Within rVV10, ordered In0.25Ga0.75Se (P2/m, no. 10) is found to have a bulk modulus of 30 GPa.